With r²SCAN-D4//ωB97X-D3(BJ), we obtain for the gas-phase reaction Ru(cyclo[CHCHCHCHN])(EtCp) + SiH(OSiH3)3 → RuH(cyclo[CHCHCHCHN]) + Si(OSiH3)3(cyclo[C(CH2CH3)CHCHCHCH]) (second reactant: a molecular model of a hydride; surface modeled: silica) (remark: not checked against measurements) an enthalpy of the singlet transition state for step 2 of 2 relative to the separated reactants at 298 K of 197.1 kJ/mol.